Simulation summary

formula & space group & system & functional & remark & result \\
\hline
Ga3In4As7 & R3m & - & PET-OMat-S (machine-learned potential) & - & lowest optical phonon at the zone centre (negative if imaginary) 25.84 cm⁻¹ \\
WTiO5 & Amm2 & - & PET-OMAD-S (machine-learned potential) & - & lowest optical phonon at the zone centre (negative if imaginary) -357.9 cm⁻¹ \\
PdKCsBr4 & Pmmm & - & PBE & - & lowest optical phonon at the zone centre (negative if imaginary) 42.34 cm⁻¹; mean electronic relative permittivity 2.888 \\
AlIn3N3Sb & Pmm2 & - & PET-OMAD-S (machine-learned potential) & - & lowest optical phonon at the zone centre (negative if imaginary) 72.08 cm⁻¹ \\
BiHfCl & - & atomically thin sheet, strained +1% along both in-plane axes & PBE & - & lowest optical phonon at the zone centre (negative if imaginary) 35.32 cm⁻¹ \\
Pb2SiC2 & R3m & - & PET-MAD-S 1.6 (machine-learned potential) & doubtful: it relaxed to a cell whose proportions differ from the given one's by over 8% & lowest optical phonon at the zone centre (negative if imaginary) -379.2 cm⁻¹ \\
SnHfSr2O6 & Fm-3m & in the unit cell of Sr2HfGeO6 & r2SCAN+D3(BJ)-ATM & - & lowest optical phonon at the zone centre (negative if imaginary) -208.6 cm⁻¹; mean electronic relative permittivity 3.850; long-wavelength refractive index (mean over directions) 1.962; birefringence (extraordinary less ordinary index) 0.000 \\
L21 InCo2Fe & - & - & PET-OMat-S (machine-learned potential) & - & lowest optical phonon at the zone centre (negative if imaginary) 169.0 cm⁻¹ \\